First-principles data

| Compound | System | Theory | Remark | Energy of the transition state with respect to the neutral site plus free HF [eV] |
|---|---|---|---|---|
| host Al-O bond close to the interface of an amorphous Al2O3 film on amorphous InGaZnO4 | 0.3 Å into the amorphous InGaZnO4 from interface 1, total charge 0, reaction: among the atoms of Al-O + HF, a step that breaks In-O, In-O, In-O, In-O, In-O, O-Al and O-H and forms In-F, In-O, In-O, In-O, In-O, O-Al and O-H | HISS | one path at one site in one model; a more direct path may be much lower; may include a change elsewhere in the stack; not checked against measurements | 1.28 |
| regular Si-N bond near the interface of nitrided SiO2 on Si(001) | 1.5 Å into the amorphous SiO2 from interface 1, total charge 0, reaction: Si-N + HF → Si-F + H-N | HSE06 | one path at one site in one model; may include a change elsewhere in the stack; more than one step, with one saddle converged; not checked against measurements | 1.09 |
| a regular As-As bond near the interface of Al2O3 on As-terminated In0.5Ga0.5As(001) | 1.2 Å into the In0.5Ga0.5As from interface 1, the upper As-terminated (001) face of In0.5Ga0.5As against Al2O3, total charge 0, reaction: among the atoms of As-As + HF, a step that breaks As-As, Al-O and F-H and forms As-As, As-H, Al-F and Al-F | r²SCAN | one path at one site in one model; a more direct path may be much lower; an end point may not be fully relaxed; not checked against measurements | 0.07 |
| regular Si-N bond near the interface of nitrided SiO2 on 4H-SiC(11-20) | 0.8 Å into the 4H-SiC from interface 1, total charge 0, reaction: among the atoms of Si-N + HF, a step that breaks F-H and forms Si-F and N-H | RPBE | one path at one site in one model; a more direct path may be much lower; not checked against measurements | 2.21 |
| host Al-O bond close to the interface of an amorphous Al2O3 film on amorphous InGaZn4O7 | 1.3 Å into the amorphous Al2O3 from interface 2, total charge 0, reaction: among the atoms of Al-O + HF, a step that breaks Ga-O, In-O, Zn-F, Zn-O, O-Al, O-H, Al-O and Al-O and forms In-O, Zn-O, O-Al, O-H, O-Al, Al-O, Al-F and Al-F | r²SCAN | one path at one site in one model; a more direct path may be much lower; more than one step, with one saddle converged; not checked against measurements | 1.61 |
| a regular Ga-O bond near the interface of amorphous HfO2 on amorphous InGaZnO4 | 1.4 Å into the amorphous InGaZnO4 from interface 1, total charge 0, reaction: among the atoms of Ga-O + HF, a step that breaks Ga-O, In-O, In-O, In-O, In-F, In-O, In-O, Zn-O, Zn-O, O-Hf, O-Hf and Hf-O and forms Ga-F, Ga-O, Ga-O, Ga-O, In-O, In-O, In-O, In-O, Zn-O, O-Hf, Hf-O, Hf-O and Hf-H | RPBE | one path at one site in one model; a more direct path may be much lower; may include a change elsewhere in the stack; not checked against measurements | 1.22 |
| host Al-O bond close to the interface of an amorphous Al2O3 film on amorphous In3GaZn2O8 | 2.8 Å into the amorphous Al2O3 from interface 2, total charge 0, reaction: among the atoms of Al-O + HF, a step that breaks O-Al, Al-O, Al-O and O-H and forms Al-O, Al-O and O-H | HSE06 | one path at one site in one model; a more direct path may be much lower; more than one step, with one saddle converged; not checked against measurements | 0.64 |
| normal Ge-Ge bond near the interface between Ge(001) and GeO2 | 1.1 Å into the Ge from interface 1, total charge 0, reaction: Ge-Ge + HF → Ge-F + H-Ge | r²SCAN | one path at one site in one model; more than one step, with one saddle converged; not checked against measurements | 2.21 |